First-principles data

rev-vdW-DF2//r2SCAN+rVV10 run on native oxide of molybdenum, modeled as amorphous MoO3 with 4.1 OH per nm², reaction Ru(tmm)(CO)3 → Ru(tmm)(CO)2* + CO (Ru(tmm)(CO)3 = tricarbonyl(trimethylenemethane)ruthenium) at a full inhibitor layer of aniline (bound by aniline + OH* → C6H6N* + H2O; 2.7 per nm²), less one molecule per cell,, lateral cell area: 1.46 nm² (remark: not checked against measurements; from a constrained structure, not a true saddle; one patch of a glass that a learned potential made) finished: saddle-point energy relative to the isolated reactants = 1.13 eV, activation barrier relative to the adsorbed state = 1.99 eV, transition-state destabilization by the inhibitor (positive if raised), inhibited minus uninhibited surface at their respective best sites = 0.27 eV
HSE06-D3(BJ)//r2SCAN+rVV10 run on Si(110), with one H on each top Si atom, reaction Si-H* + MoOCl4 → Si-MoOCl3* + HCl, 1.25 nm² cell (remark: r2SCAN+rVV10 missed its lab check on barriers; a lower path may exist; a spin crossing wasn't calculated; its electronic state is in doubt) finished: saddle-point energy relative to the isolated reactants = 0.15 eV
ωB97M-V//r2SCAN+rVV10 run on hydroxylated monoclinic HfO2(-111), with 2.3 terminal OH and 2.3 bridging OH per nm², reaction O-[C3H9Si]* + MoO2Cl2 → O-MoO2Cl* + [C3H9Si]Cl at a full inhibitor layer of (dimethylamino)trimethylsilane (bound by SiMe3(NMe2) + H* → SiC3H9* + C2H7N; 3.1 per nm²), 1.31 nm² cell (remark: not checked against measurements; an unconfirmed saddle) finished: saddle-point energy relative to the isolated reactants = 0.44 eV, activation barrier relative to the adsorbed state = 0.86 eV
optB88-vdW//r2SCAN+rVV10 run on bare TiN(100) surface, reaction CCTBA → Co2(CO)6* + C6H10* (CCTBA = dicobalt hexacarbonyl tert-butylacetylene) at a full inhibitor layer of aniline (bound by aniline → C6H6N* + ½ H2; 4.5 per nm²), less one molecule per cell,, lateral cell area: 1.78 nm² (remark: not checked against measurements; from a constrained structure, not a true saddle; its electronic state is in doubt; the inhibitors move aside, over an unknown barrier) finished: saddle-point energy relative to the isolated reactants = 4.29 eV, activation barrier relative to the adsorbed state = 5.37 eV
optB88-vdW//r2SCAN+rVV10 run on hydroxylated rutile SnO2(110), with 4.7 terminal OH and 4.7 bridging OH per nm², reaction O-H* + MoF6 → O-MoF5* + HF, 1.29 nm² cell (remark: r2SCAN+rVV10 missed its lab check on barriers; a lower path may exist; a proton moves first, over the path's highest saddle; other bonds change too; sensitive to the slab's thickness) finished: transition-state energy (relative to the separated reactants, after a proton's move) = -0.78 eV
r2SCAN+rVV10 run on bare Ru(0001), reaction [C4H12O3Si]* + Ru(tmm)(CO)3 → [C4H12O3Si]Ru(tmm)(CO)2* + CO (Ru(tmm)(CO)3 = tricarbonyl(trimethylenemethane)ruthenium) at a full inhibitor layer of butyltrihydroxysilane (bound by Si(nBu)(OH)3 → SiC4H11O3* + ½ H2; 5.1 per nm²), 1.57 nm² cell (remark: not checked against measurements; from a constrained structure, not a true saddle) finished: saddle-point energy relative to the isolated reactants = 4.34 eV, activation barrier relative to the adsorbed state = 4.76 eV
rev-vdW-DF2//r2SCAN+rVV10 run on bare W(110) slab, reaction [C4H7O]* + Mo(cht)(CO)3 → [C4H7O]Mo(cht)(CO)2* + CO (Mo(cht)(CO)3 = tricarbonyl(cycloheptatriene)molybdenum) at a full inhibitor layer of butanal (bound by butanal → C4H7O* + ½ H2; 4.0 per nm²), less one molecule per cell,, lateral cell area: 1.48 nm² (remark: not checked against measurements; a spectator ligand has slipped on or left its metal; an unconfirmed saddle) finished: saddle-point energy relative to the isolated reactants = -0.59 eV, activation barrier relative to the adsorbed state = 1.95 eV
optB88-vdW//r2SCAN+rVV10 run on bare Co(0001) slab, reaction Ru(acac)2(CO)2 → Ru(acac)(CO)2* + acac* (Ru(acac)2(CO)2 = bis(acetylacetonato)dicarbonylruthenium), lateral cell area: 1.47 nm² (remark: r2SCAN+rVV10 missed its lab check on barriers; a higher saddle may lie on the way) finished: saddle-point energy relative to the isolated reactants = -0.89 eV
rev-vdW-DF2//r2SCAN+rVV10 run on amorphous SiO2 film surface with an areal OH density of 4.1/nm², reaction O-[C3H9Si]* + Ru(EtCp)(NC4H4) → O-Ru(NC4H4)* + [C3H9Si]EtCp (Ru(EtCp)(NC4H4) = (ethylcyclopentadienyl)(pyrrolyl)ruthenium) at a full inhibitor layer of (dimethylamino)trimethylsilane (bound by SiMe3(NMe2) + H* → SiC3H9* + C2H7N; 2.8 per nm²), less one molecule per cell,, lateral cell area: 1.45 nm² (remark: not checked against measurements; a higher saddle may lie on the way; from a constrained structure, not a true saddle; one patch of a glass that a learned potential made; the slab has a lower form) finished: saddle-point energy relative to the isolated reactants = 3.29 eV, activation barrier relative to the adsorbed state = 3.93 eV
HSE06-D3(BJ)//r2SCAN+rVV10 run on amorphous WO3 with 4.1 OH per nm² (a model of tungsten's native oxide), reaction O-H* + HfCl4 → O-HfCl3* + HCl at a full inhibitor layer of trimethoxy(propyl)silane (bound by Si(nPr)(OMe)3 + H* → SiC5H13O2* + CH4O; 2.0 per nm²), 1.46 nm² cell (remark: not checked against measurements; a higher saddle may lie on the way; an unconfirmed saddle; one patch of a glass that a learned potential made) finished: saddle-point energy relative to the isolated reactants = 0.19 eV, activation barrier relative to the adsorbed state = 1.17 eV, transition-state destabilization by the inhibitor (positive if raised), inhibited minus uninhibited surface at their respective best sites = 1.05 eV
optB88-vdW//r2SCAN+rVV10 run on bare Cu(111) slab, reaction [C8H20NSi]* + Ru(EtCp)2 → EtCp* + [C8H20NSi]Ru(EtCp)* (Ru(EtCp)2 = bis(ethylcyclopentadienyl)ruthenium) at a full inhibitor layer of butyl(dimethylamino)dimethylsilane (bound by SiMe2(nBu)(NMe2) → SiC8H20N* + ½ H2; 1.3 per nm²), lateral cell area: 1.48 nm² (remark: not checked against measurements; an unconfirmed saddle) finished: saddle-point energy relative to the isolated reactants = 1.65 eV, activation barrier relative to the adsorbed state = 2.76 eV
optB88-vdW//r2SCAN+rVV10 run on a-Si3N4 with an areal density of 4.3 per nm² for NH2 and 4.3 per nm² for NH, reaction N-H* + SiCl4 → N-SiCl3* + HCl, lateral cell area: 1.16 nm² (remark: r2SCAN+rVV10 missed its lab check on barriers; a lower path may exist; an adduct forms first, over the path's highest saddle; its edge-sharing tetrahedra may be unusually reactive; one patch of a glass that a learned potential made; the slab has a lower form) finished: transition-state energy (relative to the separated reactants, after an earlier step) = -0.51 eV, transition-state energy of an earlier step on adsorption (relative to the separated reactants) = -0.35 eV
rev-vdW-DF2//r2SCAN+rVV10 run on bare Mo(110), reaction [C2H5O]* + Ru(tmm)(CO)3 → [C2H5O]Ru(tmm)(CO)2* + CO (Ru(tmm)(CO)3 = tricarbonyl(trimethylenemethane)ruthenium) at a full inhibitor layer of ethanol (bound by EtOH → C2H5O* + ½ H2; 5.9 per nm²), less one molecule per cell,, 1.54 nm² cell (remark: not checked against measurements; a lower path may exist; from a constrained structure, not a true saddle; the reference layer relaxed to a lower form; the top may be a constrained point on the way into the layer) finished: saddle-point energy relative to the isolated reactants = 0.73 eV
HSE06-D3(BJ)//r2SCAN+rVV10 run on NH2/OH/NH-terminated amorphous Si2N2O (1.7, 3.4 and 3.4 groups/nm², respectively), reaction N-H* + Hf(OtBu)4 → N-Hf(OtBu)3* + tBuOH (Hf(OtBu)4 = tetrakis(tert-butoxo)hafnium), lateral cell area: 1.18 nm² (remark: r2SCAN+rVV10 missed its lab check on barriers; crowded by its periodic images; its edge-sharing tetrahedra may be unusually reactive; one patch of a glass that a learned potential made; the slab has a lower form) finished: saddle-point energy relative to the isolated reactants = -0.66 eV
optB88-vdW//r2SCAN+rVV10 run on clean C54-TiSi2(001), reaction [C2H5O]* + Hf(NMe2)4 → NMe2* + [C2H5O]Hf(NMe2)3 (Hf(NMe2)4 = tetrakis(dimethylamido)hafnium) at a full inhibitor layer of ethanol (bound by EtOH → C2H5O* + H*; 5.1 per nm²), lateral cell area: 1.57 nm² (remark: not checked against measurements; a surface atom is drawn up, over an unknown barrier; from a constrained structure, not a true saddle; includes a rearrangement of the surface; the slab has a lower form; the top may be a constrained point on the way into the layer) finished: saddle-point energy relative to the isolated reactants = 0.04 eV
optB88-vdW//r2SCAN+rVV10 run on amorphous Al2O3 with 7.2 OH per nm², reaction [C6H5N]H* + ZnEt2 → [C6H5N]ZnEt* + C2H6 (ZnEt2 = diethylzinc) at a full inhibitor layer of aniline (bound by aniline + OH* → C6H6N* + H2O; 4.5 per nm²), less one molecule per cell,, 1.11 nm² cell (remark: not checked against measurements; an unconfirmed saddle; one patch of a glass that a learned potential made; the slab has a lower form) finished: saddle-point energy relative to the isolated reactants = 0.85 eV
optB88-vdW//r2SCAN+rVV10 run on amorphous Ta2O5 at 4.7 OH·nm⁻² bearing the O-Mo(PhEt)(PhEt·H)* species left when Mo(PhEt)2 reacts with O-H* and the H goes onto one ethylbenzene ring, reaction Mo(PhEt)(PhEt·H)* + H2 → MoH(PhEt)(PhEt·H)* + H* (with that H on an atom that held the fragment), lateral cell area: 1.27 nm² (remark: not checked against measurements; a higher saddle may lie on the way; a lower path may exist; one patch of a glass that a learned potential made; the precursor's own reaction is doubtful; the reference surface isn't in its lowest form; the slab has a lower form; the surface rearranged as it relaxed) finished: saddle-point energy relative to the isolated reactants = 1.24 eV
rev-vdW-DF2//r2SCAN+rVV10 run on model ruthenium native oxide, disordered RuO2 on Ru(0001), OH density 3.8 per nm², reaction O-H* + Ru(EtCp)2 → O-Ru(EtCp)* + EtCpH (Ru(EtCp)2 = bis(ethylcyclopentadienyl)ruthenium) at a full inhibitor layer of acetylacetone (enol) (bound by Hacac + OH* → C5H7O2* + H2O; 2.5 per nm²), lateral cell area: 1.57 nm² (remark: not checked against measurements; its electronic state is in doubt; one patch of a glass that a learned potential made) finished: saddle-point energy relative to the isolated reactants = 2.48 eV, activation barrier relative to the adsorbed state = 3.61 eV, transition-state destabilization by the inhibitor (positive if raised), inhibited minus uninhibited surface at their respective best sites = 2.02 eV, E(adsorbed products) − E(separated reactants) = 1.99 eV, E(separated products) − E(separated reactants) = 1.39 eV
optB88-vdW//r2SCAN+rVV10 run on hydroxylated wurtzite ZnO(0001) (5.6 bridging OH/nm²), reaction Hf(NEtMe)4 → Hf(NEtMe)3* + NEtMe* (with further changes of bonds; Hf(NEtMe)4 = tetrakis(ethylmethylamido)hafnium), lateral cell area: 1.08 nm² (remark: r2SCAN+rVV10 missed its lab check on barriers; crowded by its periodic images; the polar slab has an unscreened field) finished: saddle-point energy relative to the isolated reactants = -2.59 eV
rev-vdW-DF2//r2SCAN+rVV10 run on (2×1)-reconstructed Si0.5Ge0.5(100) with each dimer atom capped by one H, reaction Ge-H* + MoF6 → Ge-MoF5* + HF, lateral cell area: 1.22 nm² (remark: r2SCAN+rVV10 missed its lab check on barriers; a higher saddle may lie on the way; one random arrangement of the alloy; the path was followed in a higher electronic state) finished: saddle-point energy relative to the isolated reactants = 0.87 eV
rev-vdW-DF2//r2SCAN+rVV10 run on bare CoSi2(111), ending in a Si-Co-Si trilayer, reaction MoF6 → MoF5* + F*, 1.10 nm² cell (remark: r2SCAN+rVV10 missed its lab check on barriers; a higher saddle may lie on the way; a lower path may exist; a structure isn't fully relaxed; other bonds change too; the saddle covers only part of the step; the saddle may be that of another motion) finished: saddle-point energy relative to the isolated reactants = -1.38 eV
r2SCAN+rVV10 run on bare Pt(111) slab, reaction Ru(tmm)(CO)3 → Ru(tmm)(CO)2* + CO* (Ru(tmm)(CO)3 = tricarbonyl(trimethylenemethane)ruthenium) at a full inhibitor layer of acetic acid (bound by AcOH → C2H3O2* + ½ H2; 7.2 per nm²), lateral cell area: 1.67 nm² (remark: not checked against measurements; from a constrained structure, not a true saddle; the inhibitors move aside, over an unknown barrier) finished: saddle-point energy relative to the isolated reactants = 3.39 eV, activation barrier relative to the adsorbed state = 3.77 eV, transition-state destabilization by the inhibitor (positive if raised), inhibited minus uninhibited surface at their respective best sites = 7.09 eV